Simulation summary

PET-OMat-S (machine-learned potential) predicts that Ga4AsP2Sb in I-4, tetragonal has a ΔHf of -0.30 eV/atom.

r²SCAN predicts that GeSiC in Cm, monoclinic has a ΔHf of 0.37 eV/atom.

HSE06 predicts that TaRhPt2 in P4/mmm, tetragonal (remark: doubtful: it includes the strain energy of another functional's geometry) has a ΔHf of -0.84 eV/atom.

HSE06 predicts that Na3Pd in I4/mmm has a ΔHf of -0.06 eV/atom.